Simulation summary

With r²SCAN, we obtain for TiNbTc(01-12) surface (space group P3m1) a surface energy σ of 2.47 J m-2.